{"compound": "MgTe2Zn", "space_group": "P3m1", "method": "LAK", "V/N [A^3/atom]": 32}